Computed values

r2SCAN+D3(BJ)+SOC run on Sc3Ru2In3 [P-62m, No. 189] finished: volume = 19.3 Å^3/atom
DFT-r2SCAN run on MgScIrRh [F-43m, No. 216] finished: E_f = -0.81 eV per atom
DFT-PBEsol run on MnPd3 [R-3m, No. 166] finished: DOS near EF (about ±0.4 eV) = 1.029 states/eV per atom, spin polarisation near the Fermi level = 14.40 %, maximum local spin moment = 3.909 μB [expt.: MnPd3 (phase not stated): ordered moment 4 μB (for Mn, neutron diffraction)]
DFT-PBEsol run on ZnScS2 [R-3m, No. 166] finished: electrical resistivity at 300 K = 58.1 uOhm cm